Simulation summary

Task: estimate the transition-state theory on optB88-vdW//r²SCAN+rVV10 (no better than guessing on published processes) result for the initial uptake of HfCl4 after the inhibitor acetylacetone (enol) (100 Pa; a full layer wherever it stays) on clean Cu(111) vs. methylated amorphous SiO2 as a proxy for SiOCH, with Si-CH3 and OH densities of 2.8 and 1.4 nm⁻² (precursor gas at 10 Pa) (remark: r2SCAN+rVV10 missed its lab check on sticking probabilities; first steps on ideal surfaces, not a film's selectivity; one patch of a glass that a learned potential made; the limits are for a further step that takes 1 s or no time; the slab may have a lower form; this approach missed its lab check on selectivity; uptake on Cu(111) may be too high).
Answer: lower limit of log10 of the uptake rate on Cu(111) over that on SiOCH (150 °C) -8.0, lower limit of log10 of the uptake rate on Cu(111) over that on SiOCH (250 °C) -9.0, lower limit of log10 of the uptake rate on Cu(111) over that on SiOCH (350 °C) -9.5, upper limit of log10 of the uptake rate on Cu(111) over that on SiOCH (150 °C) 0.1, upper limit of log10 of the uptake rate on Cu(111) over that on SiOCH (250 °C) 0.5 and upper limit of log10 of the uptake rate on Cu(111) over that on SiOCH (350 °C) 1.0